Calculated properties

| Compound | Symmetry | System | Functional | Remark | Result |
|---|---|---|---|---|---|
| In6P3AsSb2 | P3m1 | -1.5% [1-100] uniaxial strain | HISS | - | theoretical minimum direct band gap 0.296 eV |
| MoAu8 intermetallic | I4/mmm | - | PBEsol | without LO-TO splitting | highest phonon wavenumber at q = 0 (without LO–TO splitting) 164 cm-1 |
| AgHg2AlTe4 | I-42m | at 1.5 GPa | r2SCAN | without LO-TO splitting | highest phonon wavenumber at q = 0 (without LO–TO splitting) 308 cm-1 |
| BaSrZnTeO6 | F-43m | - | LDA+U | - | effective mass of electrons 0.24 mₑ |
| Ga4AlN4As | I-4m2 | - | MACE-MPA-0 (machine-learned potential) | doubtful: it relaxed to a cell whose proportions differ from the given one's by over 8% | modulus of rigidity (Hill average) 50.75 GPa; Young's modulus (Voigt–Reuss–Hill average) 131.0 GPa; second-order elastic constant C11 194.0 GPa; second-order elastic constant C12 35.30 GPa; second-order elastic constant C13 81.76 GPa; second-order elastic constant C33 152.3 GPa |
| germanium carbide | R3m | - | PBEsol | - | cell volume per atom 12 Å^3/atom |
| La3YCo4 intermetallic | Imm2 | - | MACE-MPA-0 (machine-learned potential) | - | bulk modulus B0 70 GPa |
| CaGa2SiN4 | I-42m | - | PBEsol | - | second-order elastic constant C13 140.8 GPa; second-order elastic constant C33 133.3 GPa; second-order elastic constant C44 124.0 GPa; Hill-averaged Poisson ratio 0.302; longitudinal sound velocity vl (polycrystalline) 7.216 km/s; polycrystalline transverse sound velocity 3.844 km/s |